Calculated properties

K1 Po2 Rb3 (No. 115) / r2SCAN+rVV10 / average Bader charge of Rb 0.74 e / average Bader charge of K 0.78 e / average Bader charge of Po -1.50 e
GeP2 (Pbam) / r2SCAN+rVV10 / hole density-of-states effective mass 1.1 m_e / Nv at 300 K 2.9e+19 per cm³ / energy offset between the first and second valence bands 0.00 eV
Au1 La6 Te5 (No. 12) / r2SCAN+rVV10 / shear modulus of elasticity 27.9 GPa / Young's modulus of elasticity 72.0 GPa / lateral contraction ratio ν 0.29 / crystal density 6.94 g/cm3 / bulk modulus B 57.7 GPa / universal anisotropy index A^U 2.3
LaZn3Ga3 (P21/m) / r²SCAN / shear modulus of elasticity 36.8 GPa / Young's modulus of elasticity 94.4 GPa / lateral contraction ratio ν 0.28 / crystal density 6.90 g/cm3 / bulk modulus B 70.6 GPa / universal anisotropy index A^U 1.0